Calculated properties

compound & space group & system & method & remark & result \\
\hline
rutile SnO₂ & - & Ga–Ga complex (Ga_Sn–Ga_Sn), charge -1, spin 1/2, about Cs symmetry, nucleus: Sn with 6 O at 2.06 to 2.08 Å, 4.68 Å from the atom with the most spin & HSE06 hybrid DFT & - & Voronoi spin population of the atom -0.001 electrons \\
zinc-blende GaAs & F-43m & Cr on Ga's site, charge 0, spin 3/2, about C3v symmetry, nucleus: As with 4 Ga at 2.45 Å, 6.25 Å from the atom with the most spin, mean of 3 alike & PBEsol on HSE06 geometries & - & Voronoi spin population of the atom 0.003 electrons \\
cubic C & Fd3̄m & Ni at a substitutional site (Ni_C), charge +1, spin 1/2, about C2v symmetry, nucleus: Ni with 4 C at 1.75 to 1.78 Å, part of the defect and with the most spin & PBEsol on HSE06 geometries & - & Voronoi spin population of the atom 0.303 electrons \\
zinc-blende SiGe & F-43m & Mn on Si's site, an ordered alloy, charge -2, spin 5/2, about Td symmetry, nucleus: Mn with 4 Ge at 2.46 Å, part of the defect and with the most spin & DD-PBE0 on HSE06 geometries & - & Voronoi spin population of the atom 4.404 electrons \\
theta-Al₂O₃ & - & Hf–Si complex (Hf_Al–Si_Al), charge +1, spin 1/2, on the Al site with 4 O at a mean 1.77 Å and the Al site with 6 O at a mean 1.93 Å, about Cs symmetry, nucleus: Hf with 6 O at 2.03 to 2.25 Å, part of the defect and with the most spin & PBEsol on HSE06 geometries & this charge is never the stable one & Voronoi spin population of the atom 0.363 electrons \\
HfO2 & Pca21 & Al on Hf's site next to F on O's site, charge -1, spin 1/2, on the O site with 3 Hf at a mean 2.10 Å, about C1 symmetry, nucleus: Hf with 7 O at 2.05 to 2.23 Å, 3.42 Å from the atom with the most spin & PBEsol on HSE06 geometries & this charge is never the stable one; the electron may be partly the host's own & Voronoi spin population of the atom 0.027 electrons \\
m-ZrO₂ & - & F–La complex (F_O–La_Zr), charge +1, spin 1/2, on the O site with 3 Zr at a mean 2.09 Å, about C1 symmetry, nucleus: F with 2 Zr at 2.10 to 2.25 Å and 1 La at 2.32 Å, part of the defect, 3.11 Å from the atom with the most spin & HSE06 hybrid DFT & a lower, rearranged state exists & Voronoi spin population of the atom 0.000 electrons \\
beta-Si3N4 & P63/m & Hf on Si's site next to Hf on Si's site, charge -1, spin 1/2, about C1 symmetry, nucleus: Si with 4 N at 1.68 to 1.74 Å, 3.24 Å from the atom with the most spin & HSE06 hybrid DFT & - & Voronoi spin population of the atom 0.001 electrons; Ns↑ − Ns↓ in the atom's PAW sphere 0.001 electrons; net p-electron spin within the atom's projector augmented-wave sphere 0.001 electrons \\
c-Si & - & Be at a substitutional site (Be_Si), charge -1, spin 1/2, about Cs symmetry, nucleus: Si with 4 Si at 2.36 to 2.37 Å, 2.36 Å from the atom with the most spin, mean of 2 alike & PBEsol on HSE06 geometries & probably depends on the cell's size & Voronoi spin population of the atom 0.017 electrons \\
α-Ge & - & Pt at a substitutional site (Pt_Ge), at the measured lattice, charge +1, spin 1/2, about C3v symmetry, nucleus: Ge with 4 Ge at 2.45 Å, 6.14 Å from the atom with the most spin, mean of 3 alike & HSE06 hybrid DFT & sensitive to the k-mesh & Voronoi spin population of the atom 0.025 electrons; Ns↑ − Ns↓ in the atom's PAW sphere 0.004 electrons; net p-electron spin within the atom's projector augmented-wave sphere 0.012 electrons; d-orbital spin population in the atom's PAW sphere 0.001 electrons \\
rutile TiO₂ & P4₂/mnm & Ag at the Ti position (Ag_Ti), charge -2, spin 1/2, about C2h symmetry, nucleus: Ag with 6 O at 2.10 to 2.30 Å, part of the defect and with the most spin & DD-PBE0 on HSE06 geometries & - & Voronoi spin population of the atom 0.492 electrons \\
4H-SiC & - & Al–Be complex (Al_Si–Be_Si), 4H polytype, charge -1, spin 1, on the hexagonal site of Si and the hexagonal site of Si, about C1 symmetry, nucleus: C with 3 Si at 1.85 to 1.87 Å and 1 Al at 2.01 Å, 5.46 Å from the atom with the most spin & r2SCAN on HSE06 geometries & the ground state is unsure & Voronoi spin population of the atom 0.111 electrons \\
zircon-type ZrSiO₄ & - & F–H complex (F_O–Hᵢ), charge +1, spin 1/2, about C1 symmetry, nucleus: F with 1 Si at 1.66 Å and 2 Zr at 2.35 to 2.54 Å, part of the defect, 2.35 Å from the atom with the most spin & r2SCAN on HSE06 geometries & this charge is never the stable one & Voronoi spin population of the atom 0.032 electrons \\
wurtzite AlN & P63mc & Hf on Al's site next to Hf on Al's site, charge -1, spin 1/2, about Cs symmetry, nucleus: Hf with 5 N at 2.04 to 2.93 Å, part of the defect and with the most spin, mean of 2 alike & DD-PBE0 on HSE06 geometries & - & Voronoi spin population of the atom 0.249 electrons \\
ordered Hf₀.₅Zr₀.₅O₂ & Pc & N–Ta complex (N_O–Ta_Hf), polar orthorhombic phase, Hf and Zr in alternate (001) planes, charge -1, spin 1/2, on the O site with 2 Hf and 2 Zr at a mean 2.19 Å, about C1 symmetry, nucleus: Zr with 6 O at 2.07 to 2.28 Å and 1 N at 2.09 Å, 3.42 Å from the atom with the most spin & r2SCAN on HSE06 geometries & - & Voronoi spin population of the atom 0.013 electrons \\
cubic Y2O3 & Ia-3 & Al on Y's site next to Ca on Y's site, charge 0, spin 1/2, on the Y site with 6 O at a mean 2.28 Å and the Y site with 6 O at a mean 2.28 Å, about C1 symmetry, nucleus: Y with 6 O at 2.23 to 2.38 Å, 2.28 Å from the atom with the most spin & DD-PBE0 on HSE06 geometries & a lower, rearranged state exists & Voronoi spin population of the atom -0.007 electrons \\
zinc-blende GaP & F4̄3m & Si–vacancy complex (Si_Ga–V_Ga), charge 0, spin 1, about Cs symmetry, nucleus: P with 4 Ga at 2.36 to 2.38 Å, 3.85 Å from the atom with the most spin, mean of 2 alike & PBEsol on HSE06 geometries & - & Voronoi spin population of the atom 0.047 electrons \\
A-La₂O₃ & - & Mn at the La position (Mn_La), charge 0, spin 2, about C1 symmetry, nucleus: La with 7 O at 2.34 to 2.98 Å, 3.91 Å from the atom with the most spin & PBEsol on HSE06 geometries & - & Voronoi spin population of the atom 0.005 electrons \\
zinc-blende InP & F-43m & Pt on In's site, charge +1, spin 1, about Cs symmetry, nucleus: P with 1 Pt at 2.35 Å and 3 In at 2.59 to 2.63 Å, 2.35 Å from the atom with the most spin, mean of 2 alike & DD-PBE0 on HSE06 geometries & the ground state is unsure & Voronoi spin population of the atom 0.197 electrons \\
alpha-quartz SiO₂ & P3₂21 & S–Na complex (S_O–Naᵢ), charge 0, spin 1/2, about C1 symmetry, nucleus: Si with 3 O at 1.69 to 1.73 Å and 1 S at 2.24 Å, with the most spin & HSE06 hybrid DFT & - & Voronoi spin population of the atom 0.604 electrons; Ns↑ − Ns↓ in the atom's PAW sphere 0.141 electrons; net p-electron spin within the atom's projector augmented-wave sphere 0.125 electrons; d-orbital spin population in the atom's PAW sphere 0.028 electrons \\
antiferrodistortive TiSrO₃ & - & Rh at the Ti position (Rh_Ti), charge 0, spin 1/2, about C1 symmetry, nucleus: Ti with 6 O at 1.87 to 2.04 Å, 3.95 Å from the atom with the most spin & DD-PBE0 on HSE06 geometries & some of the distortion may be the host's own & Voronoi spin population of the atom -0.003 electrons \\
wurtzite GaN & P6₃mc & Mn–Sn complex (Mn_Ga–Sn_Ga), charge 0, spin 5/2, about C1 symmetry, nucleus: Mn with 4 N at 2.05 to 2.09 Å, part of the defect and with the most spin & PBEsol on HSE06 geometries & - & Voronoi spin population of the atom 4.333 electrons \\
orthorhombic Si₂N₂O & Cmc2₁ & F–P complex (F_O–P_Si), charge -1, spin 1/2, about C1 symmetry, nucleus: Si with 1 O at 1.63 Å and 3 N at 1.71 to 1.75 Å, 3.09 Å from the atom with the most spin & HSE06 hybrid DFT & this charge is never the stable one & Voronoi spin population of the atom 0.020 electrons; Ns↑ − Ns↓ in the atom's PAW sphere 0.009 electrons; net p-electron spin within the atom's projector augmented-wave sphere 0.010 electrons; d-orbital spin population in the atom's PAW sphere 0.001 electrons \\
zircon-type HfSiO₄ & - & Si–vacancy complex (Si_Hf–V_Hf), charge -1, spin 1/2, about C1 symmetry, nucleus: Si with 4 O at 1.61 to 1.70 Å, 1.7 Å from the atom with the most spin & DD-PBE0 on HSE06 geometries & - & Voronoi spin population of the atom -0.004 electrons \\